Formula  Space group  Method  Bulk modulus B$_{0}$ [GPa]
orthorhombic Mn$_{2}$Co$_{3}$Al  Cmmm  MACE-MPA-0 (machine-learned potential)  171